Simulation summary

At the r2SCAN+rVV10 level, KMgF<sub>3</sub>(110)/Y<sub>2</sub>Ti<sub>2</sub>O<sub>7</sub>(110) shows an interfacial work of separation of 0.868 J m⁻², a shortest nearest-neighbor distance across the interface of 2.01 Å and an interface dipole Δ of 0.663 eV. At the DFT (r2SCAN) level, Ta2N3Cl (C2/m) shows a calculated smallest direct gap of 2.22 eV. At the r2SCAN+rVV10 with HSE06 band edges level, a cubic CuI(110)/CuBS<sub>2</sub>(110) junction shows a valence band offset ΔE<sub>v</sub> (positive if lower in CuBS<sub>2</sub>) of 1.12 eV and a conduction band offset ΔE<sub>c</sub> (positive if lower in CuBS<sub>2</sub>) of 0.943 eV. At the DFT (r2SCAN) level, MnTi3N4 (I4/mmm) shows a maximum on-site magnetic moment of 3.43 μ_B, a μ_0M_s of 0.00 T, an abs((N_↑ − N_↓)/(N_↑ + N_↓)) at E<sub>F</sub> of 0.00 % and an energy of the lowest non-ferromagnetic order relative to the ferromagnetic state of -25 meV per magnetic atom. According to r2SCAN+rVV10, P21/c ZrO2(110) on R3c LiNbO3(11-20) has an interfacial work of separation of 2.11 J m⁻², a shortest nearest-neighbor distance across the interface of 1.93 Å and an interface dipole Δ of -0.913 eV. At the r2SCAN+rVV10 with HSE06 band edges level, Fm-3m RbF(100) on I4/mmm Sr2TiO4(001), fit 2 shows a valence band offset ΔE<sub>v</sub> (positive if lower in Sr<sub>2</sub>TiO<sub>4</sub>) of -3.28 eV and a conduction band offset ΔE<sub>c</sub> (positive if lower in Sr<sub>2</sub>TiO<sub>4</sub>) of 0.927 eV. At the r2SCAN+rVV10 with HSE06 band edges level, V<sub>2</sub>AlC(0001) on top of InF<sub>3</sub>(0001) (remark: this method failed a lab check: a barrier's change between two metals on one substrate) shows an n-type SBH of 0.122 eV and a p-type SBH of 6.32 eV. At the DFT (r2SCAN) level, NdPtAl2 (Cmcm) (remark: 4f moments left out) shows a net spin moment of 0.0 Bohr magnetons per atom.